Calculated properties

| Formula | Case | Theory | Remark | Smallest-magnitude principal value of the ²⁷Al hyperfine tensor [MHz] | Intermediate-magnitude principal value of the ²⁷Al hyperfine tensor [MHz] | ²⁷Al principal hyperfine constant Aii (largest in magnitude) [MHz] |
|---|---|---|---|---|---|---|
| θ-aluminum oxide | Al-site Hf complexed with a vacant Al site, charge 0, spin 1, on the Al site with 4 O at a mean 1.77 Å and the Al site with 4 O at a mean 1.77 Å, about Cs symmetry, nucleus: Al with 4 O at 1.74 to 1.79 Å, 1.79 Å from the atom with the most spin, mean of 2 alike | DFT-HSE06 | the ground state is unsure; the isotropic part lacks core polarization | -12.5 | -14.0 | -14.4 |
| wurtzite aluminum nitride | N-site C complexed with Al-site Mg, charge +1, spin 1/2, about C1 symmetry, nucleus: Al with 3 N at 1.86 to 1.88 Å and 1 C at 1.93 Å, 1.93 Å from the atom with the most spin | DFT-HSE06 | this charge is never the stable one; the isotropic part lacks core polarization | -24.3 | -24.9 | -26.0 |